Crystal & Symmetry & Case & lab value & Functional & Remark & E$_{vac}$ − E$_{CBM}$ [eV] \\
\hline
Ga$_{2}$SeTe & #160 & sheet, N = 3 layers & - & LDA & doubtful & 4.07 \\
AlIn$_{3}$P$_{4}$ & #8 & (0 1 0) face, film thickness 8.3 Å & - & r2SCAN+rVV10 & - & 3.94 \\
AsGa & - & (1 1 0) face, film thickness 22.0 Å & electron affinity 4.07 eV (single crystal, (110) face, photoelectric threshold minus gap) & HSE06 & - & 3.80 \\
2H-S$_{2}$Sn & - & sheet, N = 3 layers & S2Sn (P-3m1): electron affinity 4.2 eV & HSE06@PBE & - & 4.98 \\
orthorhombic tridymite (O$_{2}$Si) & #20 & (1 1 0) face, film thickness 4.4 Å & O2Si (amorphous): electron affinity 0.9 eV (300 K, approximate) & PBE & - & 2.97 \\
KNaLi2Te2 & Pmma & (110) surface, 7.0 Å film & - & PBE+D3(BJ) & - & 2.64 \\
AlGaN$_{2}$ & #8 & (0 1 0) face, film thickness 6.3 Å & - & revPBE+D3 & - & 3.33 \\
monoclinic O$_{2}$Zr & - & (0 1 0) face, film thickness 10.4 Å & O2Zr (phase not stated): electron affinity 2.5 eV & LDA & - & 1.80 \\
HfSe$_{4}$Zr & #12 & sheet, 1L & - & LDA & - & 5.40 \\
GaInO$_{4}$Zn & #160 & (11-20) face, film thickness 6.7 Å & - & PBE & - & 4.84 \\
CdIMnP & #156 & (11-20) face, film thickness 3.9 Å & - & PBE & - & 4.07 \\
Sb$_{2}$SnTe$_{4}$ & #166 & sheet, 1L & - & HSEsol & - & 4.34 \\
GeP & - & As atom occupying a Ge lattice site (As$_{\mathrm{Ge}}$) (site 3 of 3) in a sheet, substitution level 1/18 & - & HSE06+D3(BJ) & - & 3.79 \\
AsCd$_{2}$Cl & #156 & (11-20) face, film thickness 6.8 Å & - & PBE & - & 4.23 \\
S$_{2}$Zr & - & neutral S on the Zr site (S$_{\mathrm{Zr}}$) in a sheet, periodic cell with 36 atoms & - & PBE & doubtful & 5.05 \\
zinc-blende BrCu & - & (1 1 0) face, film thickness 4.0 Å & - & r²SCAN & - & 2.98 \\